First-principles data

Crystal, System, Method, Remark, Bond length averaged over the stretching bonds [angstrom]
amorphous SiO2 with 4.1 OH per nm², "band of the C-C stretch of CH bonded to two C and Ru (the higher in wavenumber of 2 such; 2 modes per cell) at the reacting site before the step O-H* + O-Ru(C5H5)* → (O)2Ru* + CpH (earlier: RuCp2 binds at O-H and loses Cp as CpH), 1.5 nm² cell", DFT-PBEsol, "one small patch, and a learned potential made the glass", 1.439